Calculated properties

AsGaInSb in P3m1 by PBE → bulk modulus 46 GPa
AlGaPSb in Pmm2 by LDA → bulk modulus 71 GPa
CuAu-ordered In₀.₅Ga₀.₅Sb by PBEsol → bulk modulus 47 GPa
C₃Si₂Ti in P3m1 by PET-OMat-S (machine-learned potential) → bulk modulus 184 GPa
S₂SeTe₂Zn₅ in I-4m2 by Stillinger-Weber (force field) → bulk modulus 86 GPa
AgCd in P4/mmm by LDA → bulk modulus 112 GPa
InNiSnZn in P3m1 by SevenNet-0 (machine-learned potential) → bulk modulus 76 GPa
face-centered cubic thorium, initially I4/mmm by PBEsol → bulk modulus 59 GPa; vs experimental value: bulk modulus 54 GPa (isothermal, piston-cylinder compression)
In₃Mg in Cmmm by SevenNet-0 (machine-learned potential) (remark: doubtful: it relaxed to a cell whose proportions differ from the given one's by over 8%) → bulk modulus 38 GPa
MnO₄Si in Cmmm by PBE (remark: not the ground state) → bulk modulus 247 GPa
Co₂NiPt in Cmmm by MACE-MPA-0 (machine-learned potential) → bulk modulus 221 GPa
NaCuBr2 in P4/mmm by LDA → bulk modulus 47 GPa
Mn3S4 in Fd-3m by PET-OMat-S (machine-learned potential) (remark: not the ground state) → bulk modulus 22 GPa
NaLaTi₂O₆ (sodium lanthanum titanate) in Fm-3m, under an applied pressure of 12 GPa by PET-MAD-S 1.6 (machine-learned potential) → bulk modulus 241 GPa
W2S3Te in Imm2 by MACE-MPA-0+D3(BJ) (machine-learned potential) → bulk modulus 58 GPa
Hf₃N₄ (hafnium(IV) nitride) in I-43d by LDA → bulk modulus 130 GPa; vs experimental value: Hf3N4 (phase not stated): bulk modulus 227 GPa